Calculated properties

- polar orthorhombic (Pca21) HfO2 with N on 3.12% of the anion sites and F on 3.12% of the anion sites, stress-free, Hf32O60N2F2 cell: r²SCAN+rVV10 density 10.512 g/cm³, effective polar phonon frequency ω_eff 313 cm⁻¹
- hydroxylated (101) surface of α-cristobalite SiO2, 4.9 OH nm⁻², all single silanols, reaction O-SiH2(NHtBu)* + NH3 → O-SiH2(NH2)* + tBuNH2 (co-reactant's ligand exchange; following O-H* + SiH2(NHtBu)2 → O-SiH2(NHtBu)* + tBuNH2; the grafted Si is bonded to one O of the surface), 1.63 nm² simulation cell: ωB97M-V//r²SCAN+rVV10 with a CCSD(T) cluster correction (remark: r2SCAN+rVV10 missed its lab check on barriers; a higher saddle may lie on the way; a lower path may exist) forward reaction barrier from the adsorbed state 0.99 eV, energy of the transition state above the separated reactants 0.38 eV, energetic span δE, max(E_j − E_i) with state j after state i, desorption included 1.05 eV
- beta-Si3N4, nitrogen vacancy, charge +2, spin 1/2, on the N site with 3 Si at a mean 1.73 Å, about Cs symmetry, nucleus: Si with 4 N at 1.72 to 1.76 Å, 2.96 Å from the atom with the most spin, mean of 4 alike: PBEsol on HSE06 geometries (remark: this charge is never the stable one; the isotropic part lacks core polarization) A_iso(²⁹Si) -6.27 MHz, ²⁹Si anisotropic HFCC A_aniso (A∥ = A_iso + 2A_aniso) -0.32 MHz
- non-polar orthorhombic (Pbcn) HfO2 with uncompensated vacancies on 1.56% of the O sites, stress-free, Hf32O63 cell: HSE06 on r²SCAN+rVV10 geometries (remark: not checked against measurements) energy relative to the polar orthorhombic Pca2_1 phase 14.1 meV per formula unit
- clean Si(001)-2×1, strained by −3.0% in its plane, reaction Sn (second layer) + Si (top layer) → Sn (top layer) + Si (second layer) (direct exchange between the top two layers; the two bonded atoms swap places directly, with no adatom or vacancy to help), 2.22 nm² cell: transition-state theory on rev-vdW-DF2//r²SCAN+rVV10 (remark: not checked against measurements) log10(k/s⁻¹) at 400 °C 7.1, log10(k/s⁻¹) at 600 °C 8.5, log10(k/s⁻¹) at 800 °C 9.4, log10(k/s⁻¹) at 1000 °C 10.0
- SrPt2Cd4 (space group P42/mnm, no. 136), cell and coordinates from the r²SCAN meta-GGA: HSE06 + Boltzmann transport with a constant mean free path (remark: not checked against measurements) three-axis average of the transverse orbital MR at a field-mean free path product of 100 T nm 4.5 %, three-axis average of the transverse orbital MR at a field-mean free path product of 1000 T nm 77 %, orbital Δρ/ρ (B ∥ I, three-axis average, Bℓ = 100 T nm) 1.7 %, orbital Δρ/ρ (B ∥ I, three-axis average, Bℓ = 1000 T nm) 25 %
- the aqueous cleavage of the Si-C bond of Si(OH)3-CH3 (a cluster model of a low-k organosilicate) by acid hydrolysis with H3O⁺, 3 further explicit waters, etchant at 1 mol/L, dissociative path: ωB97M-V/SMD//B3LYP-D4 (remark: this method missed its lab check; the change with temperature is unreliable; probably too high, as the hydronium must stay beside the bond) free energy of activation ΔG_act (80 °C, max. rise from reactants or any prior minimum) 188.1 kJ/mol, log10 of the per-bond transition state theory rate in s⁻¹ at 80 °C in 1 M etchant -15.0, free energy of activation ΔG_act (160 °C, max. rise from reactants or any prior minimum) 204.0 kJ/mol, log10 of the per-bond transition state theory rate in s⁻¹ at 160 °C in 1 M etchant -11.6
- the reaction Rh(acac)(cod)* + O* → Rh(acac)* + cyclo[CH(O)CH2CH2CHCHCH2CH2CH]* on Rh(211), acac: acetylacetonate, cod: 1,5-cyclooctadiene: RPBE//rev-vdW-DF2 (remark: the saddle is only one stage's, and another may be higher; a much lower path may exist; DFT didn't follow the whole path) activation barrier with respect to the separately adsorbed reactants 3.57 eV
- dissociative attachment process e + Hf(GeH3)Cl3 → Cl⁻ + Hf(GeH3)Cl2 in the gas phase: ωB97M-V//ωB97X-D3(BJ) (remark: not checked against measurements) thermochemical threshold at 0 K 1.83 eV
- gas-phase dissociation ZnH(OtBu)⁻ → Zn(OtBu)⁻ + H: ωB97M-V//ωB97X-D3(BJ) (remark: not checked against measurements; the ion is at best metastable) reaction energy for dissociation at 0 K 1.66 eV
- gas-phase reaction Pt(dmae)2 → Pt(dmae) + dmae, dmae: 2-dimethylaminoethoxo: ωB97M(2)//PBE0-D3(BJ) (remark: not checked against measurements; far from the other functionals) ΔH_diss(298 K) of the bond 548.5 kJ/mol
- AsO2(HO2)2(OH)²⁻ (aq), trigonal bipyramidal, singlet, ligand bound by 2 O, protonated at O ×2; ligand, in any protonation state: peroxide: ωB97M-V/SMD//B3LYP-D4 with no outer waters HOMO level -9.150 eV, LUMO level (possibly a diffuse orbital) 0.963 eV, continuum solvation energy -885.4 kJ/mol, μ (center-of-mass origin) 3.16 D
- 5-layer stack of WS2 in AbA BcB CbC BaB AbA stacking, site order: bottom to top, uppercase = anion: r²SCAN+rVV10 (remark: not checked against measurements) per-interface interlayer cohesive energy 22.52 meV Å⁻², electrostatic potential step Δφ across the slab (vacuum above minus below) -109.6 mV, P_2D (out of plane, positive upward) -0.970 pC/m
- AlN (space group P63mc, no. 186), ordered alloy with B substituting for 1 of 6 Al atoms, WZ structure, P31m Al5BN6 cell, charge state q = 0, (10-10)[-12-10] shear loading, other σ_ij = 0: RPBE true shear stress at a shear strain of 21% 18.9 GPa
- Si(100)-(2×1), with one Cl on each dimer atom, S atom (in O2S; bonded to 2 O, and to Si of the surface) of reacted SO2 (inserted into a surface Si-Si bond), coverage 0.85 per nm²: r²SCAN on r²SCAN+rVV10 geometries (remark: other products may be lower; less sure, as electrons probably drifted into a level that the hole pulls down) Bader charge of S with the core hole (hole charge included) 1.00 e, gain in QTAIM electron population of the adsorbate due to the core hole (exaggerates the charge transfer) 0.53
- polar dissociation of an isolated NHCl2 molecule to NHCl⁺ and Cl⁻ by electron impact: PBE0-D3(BJ)//ωB97X-D3(BJ) (remark: not checked against measurements; a ground state's spin is unsure) thermochemical threshold at 0 K 8.83 eV